Calculated properties

rev-vdW-DF2 predicts that CSe2 (Cmce) has a ρ of 3.33 g cm⁻³ and an energy above the lowest-energy combination of other phases of 741 meV atom⁻¹.
r2SCAN+rVV10 gives AgCuMgAlSe4 (I-4) an average volume per atom of 23.6 Å^3/atom.
r²SCAN gives Fe2CoP6 (P2/m) an E_form of -0.45 eV per atom.
rev-vdW-DF2 gives Sr2NbWO5N (Pmmm) a magnetic moment per atom of 0.00 Bohr magnetons per atom.
r2SCAN, with independent particles gives SrAg4In8 (I4/mmm) an optical constant k of the film at 193 nm of 1.55, a thin-film refractive index (n) at λ = 193 nm of 0.56 and a thickness giving an optical density (OD) of 3 at a wavelength of 193 nm of 76 nm.
r²SCAN predicts that Na4Ga3Ti3O12I (P-43n) has a shear modulus G of 17 GPa and a tensile modulus of 46 GPa.
r2SCAN+rVV10 gives a Ca2PtInGaAs3(11-22) slab (P-6m2) an E_surf of 0.97 J/m2.
PBEsol gives a Sc4SbI5(100) slab (C2/m) a work function Φ of 2.98 eV.
r²SCAN gives a ZrNb3(210) slab (Fm-3m) an E_surf of 2.05 J/m2.
r²SCAN gives Fe4Ni5 (I4/mmm) a maximum local magnetic moment of 3.04 μB, a magnetisation μ0M of 1.81 T, a spin polarization ratio at the Fermi energy (absolute value) of 69 % and an energy by which FM order is favored over the best competing order of 74 meV per magnetic atom.
r2SCAN+U with the gap of HSE06, with independent particles gives ordered Hf0.8Ti0.2O (P31m) an optical constant k of the film at 365 nm of 2.62 and a thin-film refractive index (n) at λ = 365 nm of 2.59.
r²SCAN gives DyMgSn (I4/mmm) a twice the first moment of the Eliashberg function α²F(ω) in r2SCAN of 56 meV² and an Allen-Dynes logarithmic average frequency ωln calculated with the r2SCAN functional of 13.8 meV.
r2SCAN+DMFT at 600 K with a fixed double counting predicts that Fe3Co2NiSi2 (Amm2) has a relative change in ρ at one-tenth of the assumed scattering rate of 19 % and an electronic contribution to the thermal conductivity of the paramagnetic phase at 600 K (DMFT) of 13.3 W m⁻¹ K⁻¹.
r2SCAN+rVV10, from the Fermi surface predicts that Dy3ScAlS7 (P63) has a mean free-carrier plasma frequency ωpl of 1.25 eV.
r2SCAN+rVV10 predicts that Bi2OSe2 (C2/m) has an E_form of -0.72 eV per atom.
r2SCAN+D4 gives Ga3AlTeSe3 (P3m1) an average volume per atom of 26.2 Å^3/atom.
anisotropic Eliashberg theory in r2SCAN gives Zr3GeN2 (P63/mmc) an anisotropic Eliashberg Tc (r2SCAN, with any spin-orbit correction) of 3.0 K.
r²SCAN gives kesterite Ag2FeSnS4 a shear modulus G of 16 GPa and a tensile modulus of 44 GPa.
r²SCAN gives YTa2O5N (Pna21) a ρ of 8.22 g cm⁻³ and a cohesive energy Ec of 7.40 eV per atom.
HSE06 gives PtSnO4 (Pmn21) a calculated electronic band gap of 2.67 eV.
r²SCAN gives Ba4PdSb2 (I-42d) a calculated direct band gap of 0.78 eV.
the bands' velocities (r2SCAN, with PBEsol's spin-orbit correction) gives W2RhPt3 (Pmm2) (spin-orbit: if heavy) a bare plasma frequency from the r2SCAN functional, after any correction for spin-orbit effects of 5.89 eV.
r²SCAN gives Ti3Si (P63/mmc) a magnetic moment per atom of 0.00 Bohr magnetons per atom.
r²SCAN predicts that a Ba3Sc4O9(01-12) slab (R-3) has an ionisation energy of 4.30 eV.